Simulation summary

tetragonal lanthanum carbide (space group I4/mmm), r2SCAN structure by PBEsol + Boltzmann transport with a constant mean free path (remark: the same calculation in r2SCAN missed its lab check) → apparent carrier density 1/(e·abs(⟨R<sub>H</sub>⟩)) at 295 K 2.26 ×10²² cm⁻³, μ<sub>Hall</sub>/ℓ (T = 295 K, MFP ℓ in nm) 2.21 cm² V⁻¹ s⁻¹
TlCu<sub>4</sub>S<sub>3</sub> (space group P4/mmm), r2SCAN structure by r2SCAN + spin-orbit coupling + Boltzmann transport with a constant mean free path (remark: the same calculation in r2SCAN missed its lab check; so anisotropic that a polycrystal's value can lie far from the mean) → apparent carrier density 1/(e·abs(⟨R<sub>H</sub>⟩)) at 295 K 0.944 ×10²² cm⁻³, μ<sub>Hall</sub>/ℓ (T = 295 K, MFP ℓ in nm) 2.32 cm² V⁻¹ s⁻¹
CaZn<sub>2</sub> (space group P6<sub>3</sub>/mmc), r2SCAN structure by LAK + Boltzmann transport with a constant mean free path (remark: the same calculation in r2SCAN missed its lab check) → apparent carrier density 1/(e·abs(⟨R<sub>H</sub>⟩)) at 295 K 3.06 ×10²² cm⁻³, μ<sub>Hall</sub>/ℓ (T = 295 K, MFP ℓ in nm) 1.35 cm² V⁻¹ s⁻¹
monoclinic TaS3 (space group P21/m), r2SCAN structure, axes b < a < c by r2SCAN + spin-orbit coupling + Boltzmann transport with a constant mean free path (remark: the same calculation in r2SCAN missed its lab check; without dispersion, so weakly bound layers or chains may lie too far apart; so anisotropic that a polycrystal's value can lie far from the mean; numerically unsure, as it hardly conducts in one direction) → apparent carrier density 1/(e·abs(⟨R<sub>H</sub>⟩)) at 295 K 0.276 ×10²² cm⁻³
BaCu<sub>2</sub>As<sub>2</sub> (space group I4/mmm), r2SCAN structure by r2SCAN + spin-orbit coupling + Boltzmann transport with a constant mean free path (remark: the same calculation in r2SCAN missed its lab check) → apparent carrier density 1/(e·abs(⟨R<sub>H</sub>⟩)) at 295 K 6.01 ×10²² cm⁻³, μ<sub>Hall</sub>/ℓ (T = 295 K, MFP ℓ in nm) 0.678 cm² V⁻¹ s⁻¹
YMg4Cu (space group Cmmm), r2SCAN structure, axes c < a < b by PBEsol + Boltzmann transport with a constant mean free path (remark: the same calculation in r2SCAN missed its lab check; so anisotropic that a polycrystal's value can lie far from the mean) → apparent carrier density 1/(e·abs(⟨R<sub>H</sub>⟩)) at 295 K 3.51 ×10²² cm⁻³, μ<sub>Hall</sub>/ℓ (T = 295 K, MFP ℓ in nm) 0.891 cm² V⁻¹ s⁻¹
Mg<sub>3</sub>Au (space group P6<sub>3</sub>cm), r2SCAN structure by LAK + Boltzmann transport with a constant mean free path (remark: the same calculation in r2SCAN missed its lab check; may not be converged) → apparent carrier density 1/(e·abs(⟨R<sub>H</sub>⟩)) at 295 K 12.5 ×10²² cm⁻³, μ<sub>Hall</sub>/ℓ (T = 295 K, MFP ℓ in nm) 0.306 cm² V⁻¹ s⁻¹
B33 TiNi (space group Cmcm), r2SCAN structure, axes a < c < b by r2SCAN + Boltzmann transport with a constant mean free path (remark: this method missed its lab check; the bands' parts of the mean Hall coefficient nearly cancel, so unequal scattering could change even its sign) → apparent carrier density 1/(e·abs(⟨R<sub>H</sub>⟩)) at 295 K 3.59 ×10²² cm⁻³, μ<sub>Hall</sub>/ℓ (T = 295 K, MFP ℓ in nm) 0.844 cm² V⁻¹ s⁻¹
Ti3AlC (space group Pm-3m), r2SCAN structure by PBEsol + Boltzmann transport with a constant mean free path (remark: the same calculation in r2SCAN missed its lab check; the lattice has imaginary phonons at 295 K in one or more functionals) → apparent carrier density 1/(e·abs(⟨R<sub>H</sub>⟩)) at 295 K 2.94 ×10²² cm⁻³, μ<sub>Hall</sub>/ℓ (T = 295 K, MFP ℓ in nm) 1.31 cm² V⁻¹ s⁻¹
SrIrIn4 (space group Pmma), r2SCAN structure, axes b < c < a by LAK + Boltzmann transport with a constant mean free path (remark: the same calculation in r2SCAN missed its lab check) → apparent carrier density 1/(e·abs(⟨R<sub>H</sub>⟩)) at 295 K 0.823 ×10²² cm⁻³, μ<sub>Hall</sub>/ℓ (T = 295 K, MFP ℓ in nm) 2.51 cm² V⁻¹ s⁻¹
YCu<sub>2</sub>Sn<sub>2</sub> (space group P4/nmm), r2SCAN structure by r2SCAN + Boltzmann transport with a constant mean free path (remark: this method missed its lab check; the bands' parts of the mean Hall coefficient nearly cancel, so unequal scattering could change even its sign) → apparent carrier density 1/(e·abs(⟨R<sub>H</sub>⟩)) at 295 K 3.16 ×10²² cm⁻³, μ<sub>Hall</sub>/ℓ (T = 295 K, MFP ℓ in nm) 1.22 cm² V⁻¹ s⁻¹
K<sub>2</sub>SnBi (space group Pbcm), r2SCAN structure, axes c < a < b by LAK + Boltzmann transport with a constant mean free path (remark: the same calculation in r2SCAN missed its lab check; without dispersion, so weakly bound layers or chains may lie too far apart; so anisotropic that a polycrystal's value can lie far from the mean) → apparent carrier density 1/(e·abs(⟨R<sub>H</sub>⟩)) at 295 K 0.0437 ×10²² cm⁻³
Y<sub>3</sub>Ni<sub>7</sub>B<sub>2</sub> (space group P6<sub>3</sub>/mmc), r2SCAN structure by LAK + Boltzmann transport with a constant mean free path (remark: the same calculation in r2SCAN missed its lab check) → apparent carrier density 1/(e·abs(⟨R<sub>H</sub>⟩)) at 295 K 1.38 ×10²² cm⁻³, μ<sub>Hall</sub>/ℓ (T = 295 K, MFP ℓ in nm) 2.37 cm² V⁻¹ s⁻¹
BaSb2 (space group P21/m), r2SCAN structure, axes b < a < c by PBEsol + Boltzmann transport with a constant mean free path (remark: the same calculation in r2SCAN missed its lab check; without dispersion, so weakly bound layers or chains may lie too far apart) → apparent carrier density 1/(e·abs(⟨R<sub>H</sub>⟩)) at 295 K 0.165 ×10²² cm⁻³, μ<sub>Hall</sub>/ℓ (T = 295 K, MFP ℓ in nm) 2.80 cm² V⁻¹ s⁻¹
α-ThSi2-type lanthanum disilicide, r2SCAN structure by r2SCAN + Boltzmann transport with a constant mean free path (remark: this method missed its lab check) → apparent carrier density 1/(e·abs(⟨R<sub>H</sub>⟩)) at 295 K 4.45 ×10²² cm⁻³, μ<sub>Hall</sub>/ℓ (T = 295 K, MFP ℓ in nm) 0.979 cm² V⁻¹ s⁻¹
TaReSi (space group P-62m), r2SCAN structure by r2SCAN + spin-orbit coupling + Boltzmann transport with a constant mean free path (remark: the same calculation in r2SCAN missed its lab check; the mean Hall coefficient's sign depends on the scattering that is assumed; may not be converged) → apparent carrier density 1/(e·abs(⟨R<sub>H</sub>⟩)) at 295 K 9.47 ×10²² cm⁻³, μ<sub>Hall</sub>/ℓ (T = 295 K, MFP ℓ in nm) 0.364 cm² V⁻¹ s⁻¹
SrPd<sub>2</sub>Si<sub>2</sub> (space group I4/mmm), r2SCAN structure by HSE06 + Boltzmann transport with a constant mean free path (remark: the same calculation in r2SCAN missed its lab check) → apparent carrier density 1/(e·abs(⟨R<sub>H</sub>⟩)) at 295 K 16.8 ×10²² cm⁻³, μ<sub>Hall</sub>/ℓ (T = 295 K, MFP ℓ in nm) 0.337 cm² V⁻¹ s⁻¹
B19 MoRh, r2SCAN structure, axes b < a < c by HSE06 + Boltzmann transport with a constant mean free path (remark: the same calculation in r2SCAN missed its lab check; the lattice has imaginary phonons at 295 K in one or more functionals) → apparent carrier density 1/(e·abs(⟨R<sub>H</sub>⟩)) at 295 K 4.57 ×10²² cm⁻³, μ<sub>Hall</sub>/ℓ (T = 295 K, MFP ℓ in nm) 2.14 cm² V⁻¹ s⁻¹
HfOsSi (space group Ima2), r2SCAN structure, axes c < a < b by PBEsol + Boltzmann transport with a constant mean free path (remark: the same calculation in r2SCAN missed its lab check; so anisotropic that a polycrystal's value can lie far from the mean) → apparent carrier density 1/(e·abs(⟨R<sub>H</sub>⟩)) at 295 K 1.08 ×10²² cm⁻³, μ<sub>Hall</sub>/ℓ (T = 295 K, MFP ℓ in nm) 1.78 cm² V⁻¹ s⁻¹
La<sub>7</sub>Rh<sub>3</sub> (space group P6<sub>3</sub>mc), r2SCAN structure by r2SCAN + Boltzmann transport with a constant mean free path (remark: this method missed its lab check; the bands' parts of the mean Hall coefficient nearly cancel, so unequal scattering could change even its sign) → apparent carrier density 1/(e·abs(⟨R<sub>H</sub>⟩)) at 295 K 3.51 ×10²² cm⁻³, μ<sub>Hall</sub>/ℓ (T = 295 K, MFP ℓ in nm) 0.622 cm² V⁻¹ s⁻¹
Pt<sub>3</sub>Ge<sub>2</sub> (space group Cmcm), r2SCAN structure, axes a < c < b by PBEsol + Boltzmann transport with a constant mean free path (remark: the same calculation in r2SCAN missed its lab check) → apparent carrier density 1/(e·abs(⟨R<sub>H</sub>⟩)) at 295 K 22.4 ×10²² cm⁻³, μ<sub>Hall</sub>/ℓ (T = 295 K, MFP ℓ in nm) 0.213 cm² V⁻¹ s⁻¹
LaMgAg (space group P-62m), r2SCAN structure by PBEsol + Boltzmann transport with a constant mean free path (remark: the same calculation in r2SCAN missed its lab check) → apparent carrier density 1/(e·abs(⟨R<sub>H</sub>⟩)) at 295 K 3.08 ×10²² cm⁻³, μ<sub>Hall</sub>/ℓ (T = 295 K, MFP ℓ in nm) 1.20 cm² V⁻¹ s⁻¹
NaSn<sub>5</sub> (space group P-42<sub>1</sub>m), r2SCAN structure by r2SCAN + spin-orbit coupling + Boltzmann transport with a constant mean free path (remark: the same calculation in r2SCAN missed its lab check; so anisotropic that a polycrystal's value can lie far from the mean) → apparent carrier density 1/(e·abs(⟨R<sub>H</sub>⟩)) at 295 K 0.359 ×10²² cm⁻³, μ<sub>Hall</sub>/ℓ (T = 295 K, MFP ℓ in nm) 5.56 cm² V⁻¹ s⁻¹
RhHg<sub>2</sub> (space group P4/mmm), r2SCAN structure by HSE06 + Boltzmann transport with a constant mean free path (remark: the same calculation in r2SCAN missed its lab check) → apparent carrier density 1/(e·abs(⟨R<sub>H</sub>⟩)) at 295 K 3.48 ×10²² cm⁻³, μ<sub>Hall</sub>/ℓ (T = 295 K, MFP ℓ in nm) 1.13 cm² V⁻¹ s⁻¹
YNiAl3 (space group Pnma), r2SCAN structure, axes b < a < c by PBEsol + Boltzmann transport with a constant mean free path (remark: the same calculation in r2SCAN missed its lab check; so anisotropic that a polycrystal's value can lie far from the mean) → apparent carrier density 1/(e·abs(⟨R<sub>H</sub>⟩)) at 295 K 2.42 ×10²² cm⁻³, μ<sub>Hall</sub>/ℓ (T = 295 K, MFP ℓ in nm) 1.37 cm² V⁻¹ s⁻¹
Pt<sub>5</sub>Al<sub>3</sub> (space group Pbam), r2SCAN structure, axes c < a < b by PBEsol + Boltzmann transport with a constant mean free path (remark: the same calculation in r2SCAN missed its lab check) → apparent carrier density 1/(e·abs(⟨R<sub>H</sub>⟩)) at 295 K 1.11 ×10²² cm⁻³, μ<sub>Hall</sub>/ℓ (T = 295 K, MFP ℓ in nm) 2.82 cm² V⁻¹ s⁻¹
ScAuAl (space group P-62c), r2SCAN structure by LAK + Boltzmann transport with a constant mean free path (remark: the same calculation in r2SCAN missed its lab check; so anisotropic that a polycrystal's value can lie far from the mean) → apparent carrier density 1/(e·abs(⟨R<sub>H</sub>⟩)) at 295 K 0.539 ×10²² cm⁻³, μ<sub>Hall</sub>/ℓ (T = 295 K, MFP ℓ in nm) 4.34 cm² V⁻¹ s⁻¹
HgTaS<sub>2</sub> (space group R-3m), r2SCAN structure by r2SCAN + Boltzmann transport with a constant mean free path (remark: this method missed its lab check; without dispersion, so weakly bound layers or chains may lie too far apart; the lattice has imaginary phonons at 295 K in one or more functionals; so anisotropic that a polycrystal's value can lie far from the mean) → apparent carrier density 1/(e·abs(⟨R<sub>H</sub>⟩)) at 295 K 2.31 ×10²² cm⁻³, μ<sub>Hall</sub>/ℓ (T = 295 K, MFP ℓ in nm) 1.35 cm² V⁻¹ s⁻¹
ScHCl (space group R-3m), r2SCAN structure by r2SCAN + Boltzmann transport with a constant mean free path (remark: this method missed its lab check; without dispersion, so weakly bound layers or chains may lie too far apart; so anisotropic that a polycrystal's value can lie far from the mean; numerically unsure, as it hardly conducts in one direction) → apparent carrier density 1/(e·abs(⟨R<sub>H</sub>⟩)) at 295 K 0.0957 ×10²² cm⁻³
eta-Nb<sub>3</sub>Ni<sub>2</sub>Si, r2SCAN structure by r2SCAN + spin-orbit coupling + Boltzmann transport with a constant mean free path (remark: the same calculation in r2SCAN missed its lab check; may not be converged) → apparent carrier density 1/(e·abs(⟨R<sub>H</sub>⟩)) at 295 K 0.965 ×10²² cm⁻³, μ<sub>Hall</sub>/ℓ (T = 295 K, MFP ℓ in nm) 2.22 cm² V⁻¹ s⁻¹
TlBi2 (space group P6/mmm), r2SCAN structure by r2SCAN + spin-orbit coupling + Boltzmann transport with a constant mean free path (remark: the same calculation in r2SCAN missed its lab check; without dispersion, so weakly bound layers or chains may lie too far apart; the lattice has imaginary phonons at 295 K in one or more functionals) → apparent carrier density 1/(e·abs(⟨R<sub>H</sub>⟩)) at 295 K 3.68 ×10²² cm⁻³, μ<sub>Hall</sub>/ℓ (T = 295 K, MFP ℓ in nm) 1.31 cm² V⁻¹ s⁻¹
delta-Ni<sub>3</sub>Sb, r2SCAN structure, axes a < c < b by r2SCAN + Boltzmann transport with a constant mean free path (remark: this method missed its lab check; the bands' parts of the mean Hall coefficient nearly cancel, so unequal scattering could change even its sign) → apparent carrier density 1/(e·abs(⟨R<sub>H</sub>⟩)) at 295 K 46.1 ×10²² cm⁻³, μ<sub>Hall</sub>/ℓ (T = 295 K, MFP ℓ in nm) 0.157 cm² V⁻¹ s⁻¹